Calculated properties

SnSiO4 (I-4, no. 82) by revPBE → cell volume per atom 18 A^3/atom
Ag2Al2SeS3 (C2) by HSE06@PBE → calculated E_gap 2.9 eV
wurtzite AlSb (P63mc, no. 186) by DFT (PBE) → calculated E_gap 1.0 eV [expt.: AlSb (phase not stated): band gap = 1.6 eV (indirect, approximate absorption edge, optical absorption)]
AlBN2 (P-6m2, no. 187) by HSE06@PBE → calculated direct band gap 4.475 eV